Task: estimate the DFT (PBEsol) result for CScTc3 [Pm-3m].
Answer: mass per unit volume 8.51 g cm⁻³ and N(E_F) 1.39 per eV per atom